First-principles data

Calculations on AgAu2C6N6Rb3 (P-1) with DFT (PBE) yield an average nearest-neighbor distance around Ag (CN = 2) of 2.038 Å.